DFT results

| Formula | Space group | Method | Ratio of absorption cross-section to particle volume for a small sphere suspended in water at wavelengths of 400 to 700 nm [μm²/μm³] | Ratio of absorption cross-section to particle volume for a small sphere suspended in water at wavelengths of 700 to 1350 nm [μm²/μm³] |
|---|---|---|---|---|
| CaCuGe | P63/mmc | r²SCAN | 31 | 6.6 |
| intermetallic Sc₄AgZn₃ | R3̄m | r²SCAN | 20 | 9.3 |
| Ca5Pt2Ag | I4/mcm | r²SCAN | 36 | 6.9 |
| intermetallic ZrTa₂Tc₃ | P4/mmm | r²SCAN | 6.6 | 5.4 |
| CaMn₂C₂ (calcium manganese carbide) | I4/mmm | r²SCAN | 19 | 8.7 |
| intermetallic NbCuGa | P2₁/m | r²SCAN | 11 | 5.1 |
| BiTiS₂ (bismuth titanium sulfide) | P3m1 | r2SCAN+rVV10 | 20 | 8.1 |
| intermetallic Sr₂ZnIn₈ | P4/mmm | r²SCAN | 12 | 2.2 |